Computed values

formula  symmetry  case  theory  remark  result
InSb  F-43m  in shear on (111) along [-1-12], other stresses relaxed  RPBE  -  τ_true at shear strain γ = 1.4% 0.23 GPa; τ_true at shear strain γ = 3.5% 0.56 GPa; τ_true at shear strain γ = 7% 1.16 GPa; τ_true at shear strain γ = 10.5% 1.77 GPa; τ_true at shear strain γ = 14% 2.35 GPa; τ_true at shear strain γ = 17.5% 2.85 GPa
Al3Zr  I4/mmm  D0_23, relaxed (010)[100] shear  RPBE  -  τ_true at shear strain γ = 21% 14.7 GPa; τ_true at shear strain γ = 24.5% 15.4 GPa; τ_true at shear strain γ = 26% 15.4 GPa; τ_true at shear strain γ = 28% 15.3 GPa; τ_true at shear strain γ = 31.5% 14.1 GPa
ScAl3  Pm-3m  AuCu₃-type structure, shear strain on (110) in [1-10], with all other stresses allowed to relax  RPBE  -  τ_true at shear strain γ = 19.2% 8.53 GPa; τ_true at shear strain γ = 21% 8.41 GPa; τ_true at shear strain γ = 24.5% 7.01 GPa
Ru  Fm-3m  under (111)[11-2] shear, all other stress components relaxed  RPBE  past the first instability in r2SCAN  τ_true at shear strain γ = 10.5% 14.1 GPa; τ_true at shear strain γ = 14% 17.8 GPa; τ_true at shear strain γ = 17.5% 20.3 GPa; τ_true at shear strain γ = 21% 21.4 GPa; τ_true at shear strain γ = 24.5% 20.6 GPa
GaAs  F-43m  under (111)[1-10] shear, all other stress components relaxed  r2SCAN  -  τ_true at shear strain γ = 1.4% 0.55 GPa; τ_true at shear strain γ = 3.5% 1.36 GPa; τ_true at shear strain γ = 7% 2.67 GPa; τ_true at shear strain γ = 10.5% 3.87 GPa; τ_true at shear strain γ = 14% 4.93 GPa; τ_true at shear strain γ = 17.5% 5.83 GPa
CdSe  F-43m  under (111)[1-10] shear, all other stress components relaxed  r2SCAN  -  τ_true at shear strain γ = 21% 1.74 GPa; τ_true at shear strain γ = 24.5% 1.88 GPa; τ_true at shear strain γ = 28% 2.00 GPa; τ_true at shear strain γ = 31.5% 2.10 GPa; τ_true at shear strain γ = 35% 2.15 GPa; τ_true at shear strain γ = 36.8% 2.13 GPa
AlN  F-43m  under (111)[11-2] shear, all other stress components relaxed  PBEsol  -  τ_true at shear strain γ = 21% 8.80 GPa; τ_true at shear strain γ = 24.5% 9.38 GPa; τ_true at shear strain γ = 28% 9.89 GPa; τ_true at shear strain γ = 31.5% 10.3 GPa; τ_true at shear strain γ = 35% 10.5 GPa; τ_true at shear strain γ = 36.8% 10.4 GPa
BeO  P6_3mc  WZ, (0001)[2-1-10] shear loading, other σij = 0  RPBE  -  τ_true at shear strain γ = 21% 22.1 GPa; τ_true at shear strain γ = 24.5% 23.9 GPa; τ_true at shear strain γ = 28% 24.9 GPa; τ_true at shear strain γ = 31.5% 25.3 GPa; τ_true at shear strain γ = 35% 25.1 GPa; τ_true at shear strain γ = 38.5% 24.2 GPa
InP  F-43m  ordered alloy formed by replacing 1 out of every 8 P atoms with Si, electrically neutral F-43m cell of In8P7Si, shear loading along [11-2] on (111), fully relaxed apart from the imposed shear  PBEsol  -  τ_true at shear strain γ = 21% 3.02 GPa; τ_true at shear strain γ = 24.5% 3.31 GPa; τ_true at shear strain γ = 28% 3.52 GPa; τ_true at shear strain γ = 31.5% 3.67 GPa; τ_true at shear strain γ = 33.5% 3.70 GPa; τ_true at shear strain γ = 35% 3.68 GPa
PtSi  Pnma  MnP-type structure, axes b < a < c, in shear on (010) along [001], other stresses relaxed  r2SCAN  in r2SCAN the structure is unstable, or nearly so, even before it's strained  τ_true at shear strain γ = 1.4% 1.32 GPa; τ_true at shear strain γ = 3.5% 3.26 GPa; τ_true at shear strain γ = 7% 6.21 GPa; τ_true at shear strain γ = 10.5% 8.60 GPa; τ_true at shear strain γ = 14% 9.92 GPa; τ_true at shear strain γ = 17.5% 10.1 GPa
NbN  Fm-3m  under (110)[001] shear, all other stress components relaxed  RPBE  in r2SCAN the structure is unstable, or nearly so, even before it's strained  τ_true at shear strain γ = 49% 50.8 GPa
Al2Cu  I4/mcm  C16 structure, (110)[1-11] shear, all other stress components relaxed  RPBE  -  τ_true at shear strain γ = 18.6% 5.64 GPa; τ_true at shear strain γ = 19.2% 5.62 GPa; τ_true at shear strain γ = 20.1% 5.53 GPa; τ_true at shear strain γ = 21% 5.35 GPa